When C on Si's site next to interstitial Cl in diamond cubic Si (space group Fd-3m) (net spin 0 μB at charge +1 and 1 μB at charge 0) is calculated with DD-r2SCAN, the mass-weighted atomic displacement between the relaxed +1 and 0 charge states is 1.61 amu^½ Å and the ΔR_max between charge states +1 and 0 is 0.22 Å.
When a 2-atom Re cluster on bare AlN(10-10) (unreacted with the surface) is calculated with r2SCAN+rVV10 (remark: this method missed its lab check), the total energy difference, heaped or upright configuration minus flat-lying configuration is 1.33 eV.